Simulation summary

According to DFT (PBEsol), MgAu3B [Amm2, orthorhombic] (remark: without LO-TO splitting) has a highest-frequency Γ mode without LO–TO splitting of 522 cm^-1. At the DFT (PBEsol) level, LuFCl2 [C2/c, monoclinic] (at p = 12 GPa) shows a static relative permittivity of 9.